Computed values

* Ge$_{3}$Sn$_{2}$SiN$_{8}$ (Pm): DFT-PBEsol mixing energy relative to Ge$_{3}$Si$_{3}$N$_{8}$ and Ge$_{3}$Sn$_{3}$N$_{8}$ in the P$\bar{6}$ structure 48.33 meV/atom